Task: estimate the PBEsol result for Be4Se3O (P-43m, cubic) (uniaxial ε_[110] = +2%, ε⊥ = 0).
Answer: calculated band gap 1.38 eV